Within r2SCAN meta-GGA, ScNi3B2 (space group Imma) is found to have an ε_2^inter(3 eV) of 12 and an ε_2^inter(5 eV) of 8.6. trigonal Tm2O2Se (space group P-3m1) was studied in r²SCAN shifted to the HSE06 gap (remark: 4f levels left out), where its lowest photon energy with direct absorption coefficient α_dir ≥ 1 μm⁻¹ equals 4.16 eV, its calculated absorption onset relative to the band gap equals 1.07 eV, its lowest photon energy with direct absorption coefficient α_dir ≥ 10 μm⁻¹ equals 4.97 eV, its direct absorption coefficient at 589 nm equals 0.00 per μm and its ideal solar cell efficiency for a 0.5 μm thick absorber with direct absorption only equals 0.2 %. monoclinic ReRb2O2F4 (space group C2/m) was studied in r2SCAN meta-GGA, where its magnitude of the spin contribution to the rhenium magnetic moment in the presence of SOC equals 0.42 μB. tetragonal Al4Fe2Sc (space group I4/mmm) was studied in r2SCAN meta-GGA, where its reflectance at a wavelength of 450 nm equals 46 %, its reflectance at a wavelength of 550 nm equals 48 %, its reflectance at a wavelength of 633 nm equals 48 % and its reflectance at a wavelength of 650 nm equals 49 %.